Calculated properties

HSE06 on r²SCAN geometries gives an In atom (neighbours O at 2.02, 2.04, 2.24, 2.26 and 2.37 Å; nearest metal Ga at 2.91 Å; 2.26 Å from the defect) at an O vacancy (charge +1; the missing O was bonded to 2 In and 2 Zn; nearest metals Zn at 1.9 Å, In at 2.2 Å, In at 2.3 Å, Zn at 2.5 Å and Zn at 3.2 Å) in amorphous InGaZnO4 (cooled at 270 K/ps) (remark: a learned potential made the glass; this form is never the stable one in HSE06) a s-like net spin within the atom's PAW radius of 0.012 electrons, a p-orbital spin population in the atom's PAW sphere of 0.010 electrons and a d spin density integrated over the atom's PAW sphere of 0.007 electrons.